Computed values

formula & space group & system & functional & Bader charge of N (ground state) [e] & change in the Bader charge of N (from the perfect crystal) [e] \\
\hline
β-Si$_3$N$_4$ & P6$_3$/m & $\mathrm{Pt_{i}}$ defect, charge 0, atom: N with 3 Si at 1.76 to 1.77 Å and 1 Pt at 2.37 Å, 2.4 Å from the defect & r²SCAN & -2.23 & 0.08 \\